{"compound": "W₅TcAs₁₂", "space_group": "P-1, no. 2", "system": "(001)-oriented surface", "method": "RPBE", "RPBE-calculated hydrogen adsorption energy ΔE_H* [eV]": -0.01, "RPBE-calculated adsorption energy E_ads for OH [eV]": 0.38, "H adsorption energy minus OH adsorption energy (RPBE) [eV]": -0.39}
{"compound": "Co₂Ni₃P₃", "space_group": "I-4m2, no. 119", "system": "(001)-oriented surface", "method": "RPBE", "RPBE-calculated hydrogen adsorption energy ΔE_H* [eV]": -0.29, "RPBE-calculated sulfur adsorption energy ΔE_S* [eV]": -0.31, "difference in energy of adsorption (H minus S) at the GGA-RPBE level [eV]": 0.02}